Calculated properties

At the r2SCAN meta-GGA level, Si2GeO6 (space group C222) (-2% biaxial strain in the (010) plane) shows an energy relative to the unstrained cell of 7.128 meV/atom and a mean in-plane stress, positive in tension of -3.775 GPa.
At the LAK level, hexagonal-diamond Ge (+3.6% biaxial strain in the (0001) plane, other dimensions held) shows an energy relative to the unstrained cell of 29.95 meV/atom and a mean in-plane stress, positive in tension of 5.003 GPa.
According to GFN1-xTB (tight binding), Sn3Ge5 (space group No. 156) (+2.25% uniaxial strain along [11-20], other dimensions held) has an energy relative to the unstrained cell of 3.077 meV/atom and a uniaxial stress, positive in tension of 1.588 GPa.
According to DFT (PBEsol), a sheet of C (+1.5% uniaxial strain in its plane, at right angles to a shortest lattice vector) has an energy relative to the unstrained cell of 5.890 meV/atom and a uniaxial stress, positive in tension of 5.034 N/m.
According to PET-OMat-S+D3(BJ) (machine-learned potential), Ga3AlAs4 (space group No. 38) (-3% uniaxial strain along [001]) has an energy relative to the unstrained cell of 4.292 meV/atom and a uniaxial stress, positive in tension of -1.919 GPa.
According to CHGNet 0.3.0+D3(BJ) (machine-learned potential), Ta2O5 (space group No. 59) (+2% biaxial strain in the (100) plane, other dimensions held) has an energy relative to the unstrained cell of 13.61 meV/atom and a mean in-plane stress, positive in tension of 7.275 GPa.
According to MEAM (force field), Mn2Fe2Co (space group No. 8) (+3.6% biaxial strain in the (001) plane, other dimensions held) has an energy relative to the unstrained cell of 31.59 meV/atom and a mean in-plane stress, positive in tension of 10.84 GPa.
According to DFT (PBEsol), Ba2TiRuO6 (space group P4/mmm) (-2% biaxial strain in the (001) plane) (remark: doubtful) has an energy relative to the unstrained cell of 12.66 meV/atom.
According to PET-OMat-S (machine-learned potential), Ni3Sn4 (space group No. 12) (-2% biaxial strain in the (100) plane) has an energy relative to the unstrained cell of 7.106 meV/atom and a mean in-plane stress, positive in tension of -3.246 GPa.
At the r2SCAN meta-GGA level, HfTiO4 (space group No. 4) (+3% uniaxial strain along [001]) shows an energy relative to the unstrained cell of 6.772 meV/atom and a uniaxial stress, positive in tension of 7.422 GPa.
At the PET-OMAD-S (machine-learned potential) level, TiMoCoAu (space group No. 99) (-1.6% biaxial strain in the (001) plane) shows an energy relative to the unstrained cell of 6.940 meV/atom and a mean in-plane stress, positive in tension of -4.697 GPa.
At the PBEsol+D3(BJ) level, In2CS (space group P3m1) (+2% biaxial strain in the (0001) plane, other dimensions held) shows an energy relative to the unstrained cell of 9.882 meV/atom and a mean in-plane stress, positive in tension of 3.776 GPa.
According to SevenNet-l3i5 (machine-learned potential), Cd5S4Se (space group No. 160) (+0.8% biaxial strain in the (10-10) plane) has an energy relative to the unstrained cell of 0.761 meV/atom and a mean in-plane stress, positive in tension of 0.565 GPa.
At the r2SCAN meta-GGA level, BiVO4 (space group No. 125) (+2.4% uniaxial strain along [100], other dimensions held) shows an energy relative to the unstrained cell of 3.814 meV/atom and a uniaxial stress, positive in tension of 3.879 GPa.
According to Vashishta (force field), SiO2 (space group No. 119) (-0.75% biaxial strain in the (100) plane) has an energy relative to the unstrained cell of 0.373 meV/atom and a mean in-plane stress, positive in tension of -0.396 GPa.
At the PET-OMat-S+D3(BJ) (machine-learned potential) level, BaFe2HfO6 (space group R3) (-3.6% biaxial strain in the (0001) plane, other dimensions held) shows an energy relative to the unstrained cell of 40.52 meV/atom and a mean in-plane stress, positive in tension of -15.58 GPa.
According to DFT (PBE), Cu6SnSb (space group Pmm2) (-1.5% uniaxial strain along [001]) (remark: doubtful) has an energy relative to the unstrained cell of 0.834 meV/atom.
According to rigid-ion Morse (force field), Sr2ZrSnO6 (space group No. 83) (-0.5% biaxial strain in the (110) plane) has an energy relative to the unstrained cell of 0.827 meV/atom and a mean in-plane stress, positive in tension of -1.948 GPa.
At the bond-order (force field) level, Cd3Se2Te (space group P3m1) (+3.6% shear strain between [1-100] and [11-20]) shows an energy relative to the unstrained cell of 2.215 meV/atom and a shear stress of 0.656 GPa.
At the DFT (PBEsol) level, MgZn5O6 (space group No. 156) (+2% biaxial strain in the (0001) plane, other dimensions held) shows an energy relative to the unstrained cell of 8.735 meV/atom and a mean in-plane stress, positive in tension of 5.964 GPa.
According to DFT (PBE), Zn4S3O (space group No. 156) (+2% biaxial strain in the (0001) plane) (remark: doubtful: it includes the strain energy of another functional's geometry) has an energy relative to the unstrained cell of -4.410 meV/atom.
At the DFT (PBEsol) level, Nb5N6 (space group No. 193) (-1% biaxial strain in the (11-20) plane) shows an energy relative to the unstrained cell of 4.229 meV/atom and a mean in-plane stress, positive in tension of -6.064 GPa.
According to PET-MAD-S 1.6 (machine-learned potential), spinel Co3S4 (-1.5% biaxial strain in the (110) plane) has an energy relative to the unstrained cell of 3.643 meV/atom and a mean in-plane stress, positive in tension of -2.894 GPa.
At the PET-MAD-S 1.6 (machine-learned potential) level, Na2SiO3 (space group Cmc21) (+2.4% biaxial strain in the (010) plane) shows an energy relative to the unstrained cell of 5.243 meV/atom and a mean in-plane stress, positive in tension of 2.668 GPa.
According to DFT (PBEsol), MgLa2ZrO6 (space group P21/c) (-0.75% uniaxial strain along [100]) has an energy relative to the unstrained cell of 0.488 meV/atom and a uniaxial stress, positive in tension of -1.454 GPa.
According to MACE-MPA-0+D3(BJ) (machine-learned potential), CdS (space group No. 194) (+1% uniaxial strain along [11-20]) has an energy relative to the unstrained cell of 0.405 meV/atom and a uniaxial stress, positive in tension of 0.631 GPa.
At the SevenNet-l3i5 (machine-learned potential) level, Eu2SeTe (space group No. 166) (-1.6% biaxial strain in the (0001) plane) shows an energy relative to the unstrained cell of 2.785 meV/atom and a mean in-plane stress, positive in tension of -0.878 GPa.
At the DFT (PBE) level, CuBiSCl2 (space group No. 63) (-3% uniaxial strain along [010], other dimensions held) shows an energy relative to the unstrained cell of 3.007 meV/atom and a uniaxial stress, positive in tension of -1.264 GPa.
At the DFT (PBE) level, SnGe2Si3N8 (space group No. 6) (+2% uniaxial strain along [001], other dimensions held) shows an energy relative to the unstrained cell of 4.374 meV/atom and a uniaxial stress, positive in tension of 5.758 GPa.
At the DFT (PBEsol) level, ScTaO4 (space group P21) (+1.5% biaxial strain in the (100) plane) shows an energy relative to the unstrained cell of 5.684 meV/atom and a mean in-plane stress, positive in tension of 5.822 GPa.
At the PET-OMAD-S (machine-learned potential) level, Pb2GeSe3 (space group No. 164) (+1.2% shear strain between [0001] and [1-100]) shows an energy relative to the unstrained cell of 0.528 meV/atom and a shear stress of 0.535 GPa.
At the PET-MAD-S 1.6+D3(BJ) (machine-learned potential) level, Zn3S2Se (space group No. 21) (+2.4% uniaxial strain along [010]) shows an energy relative to the unstrained cell of 3.314 meV/atom and a uniaxial stress, positive in tension of 2.424 GPa.